Within r2SCAN molecular dynamics, a PKA on the Si sublattice of Si (Fd-3m) (bonded to 4 Si, 144-atom cell at 0 K, kicked about 3° off [-2-1-1], 59° from pointing at a bonded neighbour, on a line that passes 0.8 Å from the Si atom 4.4 Å ahead, one trajectory after a recoil of 11.9 eV) is found to have a potential energy increase ΔU with respect to the ideal lattice after 3.75 fs of 0.63 eV, a potential energy increase ΔU with respect to the ideal lattice after 5.03 fs of 1.02 eV, a potential energy increase ΔU with respect to the ideal lattice after 7.66 fs of 1.91 eV, a potential energy increase ΔU with respect to the ideal lattice after 11.84 fs of 3.08 eV, a potential energy increase ΔU with respect to the ideal lattice after 16.32 fs of 3.82 eV and a potential energy increase ΔU with respect to the ideal lattice after 24.39 fs of 5.22 eV.
Within r2SCAN molecular dynamics, a PKA on the O sublattice of Hf1 O2 (monoclinic baddeleyite structure, axes a < b < c, β = 99°, bonded to 3 Hf, 192-atom cell at 0 K, kicked along [0.79 -1 0.68], 33° from pointing at a bonded neighbour, on a line that passes 1.0 Å from the O atom 2.6 Å ahead, one trajectory after a recoil of 29.7 eV) is found to have a potential energy increase ΔU with respect to the ideal lattice after 2.97 fs of 3.90 eV, a potential energy increase ΔU with respect to the ideal lattice after 4.18 fs of 8.14 eV, a potential energy increase ΔU with respect to the ideal lattice after 5.44 fs of 12.61 eV, a potential energy increase ΔU with respect to the ideal lattice after 8.34 fs of 10.91 eV, a potential energy increase ΔU with respect to the ideal lattice after 12.16 fs of 8.23 eV and a potential energy increase ΔU with respect to the ideal lattice after 18.36 fs of 11.85 eV.
A recoiling Al atom in Al2O3 (corundum structure, bonded to 6 O, 190-atom cell at 0 K, kicked about 3° off [11-20], 29° from pointing at a bonded neighbour, on a line that passes 0.2 Å from the Al atom 4.8 Å ahead, one trajectory after a recoil of 42.8 eV) was studied in r2SCAN molecular dynamics, where its potential energy increase ΔU with respect to the ideal lattice after 37.33 fs equals 26.10 eV, its potential energy increase ΔU with respect to the ideal lattice after 54.61 fs equals 27.41 eV, its potential energy increase ΔU with respect to the ideal lattice after 80.36 fs equals 22.25 eV, its potential energy increase ΔU with respect to the ideal lattice after 122.11 fs equals 21.19 eV, its potential energy increase ΔU with respect to the ideal lattice after 181.28 fs equals 18.92 eV and its potential energy increase ΔU with respect to the ideal lattice after 270.17 fs equals 16.00 eV.
Within PBEsol on r2SCAN geometries, a PKA on the O sublattice of O2 Si1 (α-quartz structure, bonded to 2 Si, 180-atom cell at 0 K, kicked along [0.45 0.55 -1 -0.62], 48° from pointing at a bonded neighbour, on a line that passes 0.6 Å from the O atom 4.5 Å ahead, one trajectory after a recoil of 22.6 eV) (remark: not checked against measurements) is found to have a trajectory's peak potential energy above that of the defect-free crystal of 15.34 eV.
A PKA on the Ge sublattice of ordered Si0.5Ge0.5 (F-43m) (bonded to 4 Si, 144-atom cell at 0 K, kicked along [-0.08 -1 -0.75], 33° from pointing at a bonded neighbour, on a line that passes 0.6 Å from the Ge atom 3.9 Å ahead, one trajectory after a recoil of 17.2 eV) was studied in PBEsol on r2SCAN geometries (remark: not checked against measurements), where its trajectory's peak potential energy above that of the defect-free crystal equals 11.78 eV.
A PKA on the N sublattice of N4 Si3 (β-Si3N4 structure, off the threefold axes, bonded to 3 Si, 182-atom cell at 0 K, kicked about 3° off [0001], 34° from pointing at a bonded neighbour, on a line that passes 0.1 Å from the N atom 2.9 Å ahead, one trajectory after a recoil of 20.6 eV) was studied in r2SCAN meta-GGA (remark: not checked against measurements), where its trajectory's peak potential energy above that of the defect-free crystal equals 16.65 eV.
Within r2SCAN molecular dynamics, a PKA on the Ge sublattice of Ge (Fd-3m) (bonded to 4 Ge, 144-atom cell at 0 K, kicked along [-1 0.19 0], 47° from pointing at a bonded neighbour, on a line that passes 1.5 Å from the Ge atom 4.5 Å ahead, one trajectory after a recoil of 20.6 eV) is found to have a potential energy increase ΔU with respect to the ideal lattice after 5.9 fs of 1.05 eV, a potential energy increase ΔU with respect to the ideal lattice after 9.04 fs of 2.27 eV, a potential energy increase ΔU with respect to the ideal lattice after 12.3 fs of 3.65 eV, a potential energy increase ΔU with respect to the ideal lattice after 17.47 fs of 5.28 eV, a potential energy increase ΔU with respect to the ideal lattice after 26.73 fs of 5.75 eV and a potential energy increase ΔU with respect to the ideal lattice after 40.26 fs of 6.81 eV.
A recoiling C atom in SiC (P63mc) (4H polytype, on one of the polytype's inequivalent sites, bonded to 4 Si, 192-atom cell at 0 K, kicked about 3° off the line of one of its bonds, towards that neighbour, 3° from pointing at a bonded neighbour, 68° from the c axis, on a line that passes 0.1 Å from the Si atom 1.9 Å ahead, one trajectory after a recoil of 42.8 eV) was studied in HSE06 on r2SCAN geometries (remark: not checked against measurements), where its trajectory's peak potential energy above that of the defect-free crystal equals 34.84 eV.
Within r2SCAN molecular dynamics, a PKA on the Al sublattice of Al1 N1 (P63mc) (wurtzite structure, bonded to 4 N, 192-atom cell at 0 K, kicked about 3° off the line of one of its bonds, towards that neighbour, 3° from pointing at a bonded neighbour, 108° from the c axis, on a line that passes 0.1 Å from the N atom 1.9 Å ahead, one trajectory after a recoil of 20.6 eV) is found to have a potential energy increase ΔU with respect to the ideal lattice after 3.78 fs of 3.72 eV, a potential energy increase ΔU with respect to the ideal lattice after 4.81 fs of 6.25 eV, a potential energy increase ΔU with respect to the ideal lattice after 7.3 fs of 9.76 eV, a potential energy increase ΔU with respect to the ideal lattice after 11.38 fs of 7.07 eV, a potential energy increase ΔU with respect to the ideal lattice after 15.92 fs of 10.42 eV and a potential energy increase ΔU with respect to the ideal lattice after 23.72 fs of 14.98 eV.